DFT results

DFT (r2SCAN) gives Nb4Ta2Ba7O21 [R-3m, no. 166] a mean Bader charge (Ba) of 1.59 e, a mean Bader charge (Ta) of 2.92 e, a mean Bader charge (Nb) of 2.64 e and a mean Bader charge (O) of -1.31 e. DFT (r2SCAN) predicts that NiSc2As [Amm2, no. 38] has a mean Bader charge (Sc) of 1.55 e, a mean Bader charge (Ni) of -1.43 e and a mean Bader charge (As) of -1.67 e. DFT (r2SCAN) predicts that PdNi6Ti [P4/mmm, no. 123] has a mean Bader charge (Ti) of 1.45 e, a mean Bader charge (Ni) of -0.18 e and a mean Bader charge (Pd) of -0.37 e. DFT (r2SCAN) gives ZnRh2Mg8 [C2/m, no. 12] a mean Bader charge (Mg) of 1.42 e, a mean Bader charge (Rh) of -4.37 e and a mean Bader charge (Zn) of -2.62 e. r2SCAN+rVV10 predicts that BiPbTlCl6 [P-31c, no. 163] has a mean Bader charge (Tl) of 0.79 e, a mean Bader charge (Pb) of 1.34 e, a mean Bader charge (Bi) of 1.76 e and a mean Bader charge (Cl) of -0.65 e. DFT (r2SCAN) predicts that Sc4CaS6 [Cmcm, no. 63] has a mean Bader charge (Ca) of 1.53 e, a mean Bader charge (Sc) of 1.76 e and a mean Bader charge (S) of -1.43 e. r2SCAN+rVV10 predicts that V4InTe8 [F-43m, no. 216] has a mean Bader charge (In) of 0.76 e, a mean Bader charge (V) of 1.16 e and a mean Bader charge (Te) of -0.68 e. r2SCAN+rVV10 predicts that C12H10N2S2Sn [P-1, no. 2] has a mean Bader charge (N) of -1.51 e, a mean Bader charge (H) of 0.05 e, a mean Bader charge (Sn) of 1.81 e, a mean Bader charge (C) of -0.10 e and a mean Bader charge (S) of 0.95 e.